bare Ru(0001), tetrakis(dimethylamido)hafnium adsorbed on a full inhibitor layer of 1,2-ethanedithiol (bound by ethanedithiol → C2H5S2* + ½ H2; 3.2 per nm²), less one molecule per cell,, 1.57 nm² cell | r2SCAN+rVV10 | closest-contact distance r_min from adsorbate H to inhibitor H: 2.04 angstrom | vertical position of the precursor's Hf atom relative to the topmost non-hydrogen atom of the unperturbed layer, positive above: 2.5 angstrom | net charge of the adsorbed molecule by Bader charge analysis: -0.05 e
bare Cu(111), tricarbonyl(1,3-cyclohexadiene)ruthenium adsorbed on a full inhibitor layer of acetic acid (bound by AcOH → C2H3O2* + ½ H2; 6.7 per nm²), 1.48 nm² cell | r2SCAN+rVV10 | closest-contact distance r_min from adsorbate H to inhibitor H: 2.22 angstrom | vertical position of the precursor's Ru atom relative to the topmost non-hydrogen atom of the unperturbed layer, positive above: 3.9 angstrom | net charge of the adsorbed molecule by Bader charge analysis: -0.01 e